NiRh$_2$Sb$_3$Te$_3$ (space group Pmn2$_1$, No. 31); r²SCAN; density: 8.17 g/cm³; energy above competing phases: 28 meV/atom; cohesive energy: 3.76 eV/atom; states at Fermi level: 0.38 per eV per atom
Ge$_2$Ru$_5$TiV$_2$ (space group R3m, No. 160); r²SCAN; density: 9.79 g/cm³; energy above competing phases: 26 meV/atom; cohesive energy: 5.84 eV/atom; states at Fermi level: 0.51 per eV per atom
Cs4RbF5 (space group I4/m); r²SCAN; density: 4.51 g/cm³; energy above competing phases: 5 meV/atom; cohesive energy: 3.64 eV/atom
ClGd$_2$O$_4$Sc (space group I4mm, No. 107); r²SCAN; density: 5.71 g/cm³; energy above competing phases: 121 meV/atom; cohesive energy: 6.61 eV/atom
I$_2$Pb (space group Pnnm, No. 58); r²SCAN+rVV10; density: 5.84 g/cm³; energy above competing phases: 42 meV/atom; cohesive energy: 2.69 eV/atom [lab value: I2Pb (P-3m1): density 6.16 g/cm³ (specific gravity), cohesive energy 1.97 eV per atom]
ClO$_3$PbV (space group Pnma, No. 62); r²SCAN+rVV10; density: 6.08 g/cm³; energy above competing phases: -15 meV/atom; cohesive energy: 5.12 eV/atom
BN (space group Fmm2, No. 42); r²SCAN+rVV10; density: 2.32 g/cm³; energy above competing phases: -1248 meV/atom [lab value: BN (cubic, zincblende, F-43m): density 3.48 g/cm³ (theoretical density)]
LaN$_5$Th$_3$ (space group Cm, No. 8); r²SCAN; density: 8.72 g/cm³; energy above competing phases: 49 meV/atom; cohesive energy: 6.79 eV/atom
BaNi4Ge (space group Cmmm); r²SCAN; density: 8.00 g/cm³; cohesive energy: 4.18 eV/atom; states at Fermi level: 0.41 per eV per atom
anti-Ruddlesden-Popper Ca$_4$OP$_2$; r²SCAN; density: 2.62 g/cm³
B2 MnZn (space group Pm-3m); r²SCAN; density: 7.09 g/cm³; cohesive energy: 2.46 eV/atom; states at Fermi level: 0.38 per eV per atom
NdNiSi$_2$ (space group Cmcm, No. 63); r²SCAN; density: 6.27 g/cm³; energy above competing phases: -32 meV/atom; states at Fermi level: 0.40 per eV per atom
IrSiSm (space group I4$_1$md, No. 109); r²SCAN; density: 10.02 g/cm³; energy above competing phases: 21 meV/atom; states at Fermi level: 0.38 per eV per atom
AuO$_2$Tm (space group P6$_3$/mmc, No. 194); r²SCAN; density: 10.54 g/cm³; energy above competing phases: 59 meV/atom
AgBiI$_4$ (space group P2/m, No. 10); r²SCAN+rVV10; density: 6.04 g/cm³; energy above competing phases: 17 meV/atom; cohesive energy: 2.34 eV/atom
Cu$_4$S$_4$Zr (space group P$\bar{4}$3m, No. 215); r²SCAN+rVV10; density: 4.83 g/cm³; energy above competing phases: 79 meV/atom; cohesive energy: 4.55 eV/atom
MnP-type MoAs (space group Pnma); r²SCAN; density: 8.72 g/cm³; energy above competing phases: 44 meV/atom; cohesive energy: 4.52 eV/atom; states at Fermi level: 0.51 per eV per atom
LiMoN2 (space group R3m); r²SCAN+rVV10; density: 5.70 g/cm³; cohesive energy: 4.98 eV/atom; states at Fermi level: 0.59 per eV per atom
AuTe2I (space group P21/c); r²SCAN+rVV10; density: 7.25 g/cm³; energy above competing phases: 75 meV/atom; cohesive energy: 2.62 eV/atom
F$_4$La$_2$Te (space group R$\bar{3}$m, No. 166); r²SCAN; density: 6.31 g/cm³; energy above competing phases: -12 meV/atom; cohesive energy: 5.85 eV/atom
Cl$_{10}$Mg$_4$Zn (space group R$\bar{3}$m, No. 166); r²SCAN+rVV10; density: 2.62 g/cm³; cohesive energy: 3.53 eV/atom
Ac$_2$Ce$_2$O$_7$ (space group Fd$\bar{3}$m, No. 227); r²SCAN; density: 7.60 g/cm³; energy above competing phases: -28 meV/atom; cohesive energy: 6.86 eV/atom
AlAuTi (space group P6$_3$/mmc, No. 194); r²SCAN; density: 9.19 g/cm³; energy above competing phases: -38 meV/atom; cohesive energy: 4.46 eV/atom; states at Fermi level: 0.57 per eV per atom
Zr2Nb2Tl2C3 (space group P-3m1); r²SCAN+rVV10; density: 9.44 g/cm³; energy above competing phases: 90 meV/atom; cohesive energy: 6.53 eV/atom; states at Fermi level: 0.39 per eV per atom
EuLaSb (space group I4/mmm, No. 139); r²SCAN+rVV10; density: 7.08 g/cm³; energy above competing phases: 10 meV/atom; cohesive energy: 4.23 eV/atom; states at Fermi level: 0.65 per eV per atom
AcO$_6$UY (space group P3m1, No. 156); r²SCAN; density: 8.49 g/cm³; energy above competing phases: 36 meV/atom; cohesive energy: 7.00 eV/atom
AlNi$_2$Ti (space group P6$_3$/mmc, No. 194); r²SCAN; density: 6.11 g/cm³; cohesive energy: 4.96 eV/atom; states at Fermi level: 0.69 per eV per atom [lab value: AlNi2Ti (DO3, Fm-3m): density 6.38 g/cm³]
BaTa2O6 (space group P-31m); r²SCAN; density: 7.01 g/cm³; energy above competing phases: 16 meV/atom; cohesive energy: 7.12 eV/atom [lab value: BaTa2O6 (hexagonal, P6/mmm): density 7.65 g/cm³ (experimental density)]
CuGe$_2$Ti (space group P$\bar{3}$m1, No. 164); r²SCAN; density: 6.49 g/cm³; energy above competing phases: 237 meV/atom; cohesive energy: 4.20 eV/atom; states at Fermi level: 0.62 per eV per atom
Nb$_2$Sn$_5$ (space group P$\bar{1}$, No. 2); r²SCAN; density: 8.00 g/cm³; energy above competing phases: 56 meV/atom; cohesive energy: 4.21 eV/atom; states at Fermi level: 0.47 per eV per atom
TcO3F (space group P21); r²SCAN+rVV10; density: 3.89 g/cm³; energy above competing phases: 39 meV/atom; cohesive energy: 4.79 eV/atom
LiSiBO4 (space group Pc); r²SCAN; density: 2.77 g/cm³; cohesive energy: 6.17 eV/atom